Sc6Ge2AsTe3 in #12 by DFT-r2SCAN → σ_abs/V for a small spherical nanoparticle in water at λ = 400–700 nm 14 μm²/μm³, σ_abs/V for a small spherical nanoparticle in water at λ = 700–1350 nm 4.3 μm²/μm³
La3PdPt2Pb3 in P-62m by DFT-r2SCAN → σ_abs/V for a small spherical nanoparticle in water at λ = 400–700 nm 15 μm²/μm³, σ_abs/V for a small spherical nanoparticle in water at λ = 700–1350 nm 4.0 μm²/μm³